First-principles data

compound & space group & case & functional & theoretical minimum direct band gap [eV] \\
\hline
rhombohedral Ga4HgP4Se & R3m & (11-20) surface, t_film = 3.9 Å & HISS+SOC & 2.616 \\